First-principles data

crystal; symmetry; system; functional; remark; result
Pt atom adsorbed on the Pt-terminated (101) surface of Pt₂Si (space group I4/mmm); -; non-reconstructed surface, lowest-γ termination; DFT (PBEsol); "not checked against measurements; this ideal face wouldn't be stable in equilibrium"; effective formation energy (stoichiometric bulk reference, 300 °C) 1.51 eV
cubic AsGa; F-43m, no. 216; Be substituting for Ga at the As core of a 90° Shockley partial, Burgers vector 1/6⟨112⟩, line along ⟨110⟩, glide plane (111), core structure: glide set, with the double-period reconstruction, one defect per 16.0 Å of line; r2SCAN meta-GGA; -; "nearest-neighbor distance of Be at the dislocation core, charge state -1 2.26 Å; Loewdin partial charge of the beryllium atom at the dislocation core, for overall defect charge -1 1.36 e; distance r from the core center, most stable site, charge state -1 1.1 Å; excess Voronoi volume of its most stable site in the clean dislocation core, for charge state -1 3.0 %"
bare Co(0001); -; ordered monolayer of the phosphonic acid C8H19O3P (R-PO(OH)2 → RPO3H* + ½ H2, R = octyl); rev-vdW-DF2; this kind of calculation missed its lab check; most favourable monolayer density in terms of energy per molecule (of 3.17, 3.81 and 4.76) 4.76 molecules/nm²
H at an interstitial site in amorphous InGaZnO₄ formed by cooling at 3 K/ps; -; EF − E_CBM = 0, Δμ = 0 with respect to ½H₂; HSE06 hybrid DFT; "a learned potential made the glass; not checked against measurements; some of its traps are shallow in r2SCAN, and may ionise in a larger cell"; standard deviation of the defect formation energy across sites (q = -1) 0.32 eV